{"formula": "bare GaSb(110) surface", "case": "reaction AsH2C(CH3)3(g) → AsHC(CH3)3* + H* (dissociative adsorption; AsHC(CH3)3 goes to the Ga atom and H to the Sb atom) at two bonded surface atoms (bare Ga and bare Sb), in-plane supercell area 1.58 nm²", "xc": "r2SCAN+rVV10", "r(As-Ga), bond formed, in the product geometry [Å]": 2.45, "r(H-Sb), bond formed, in the product geometry [Å]": 1.71}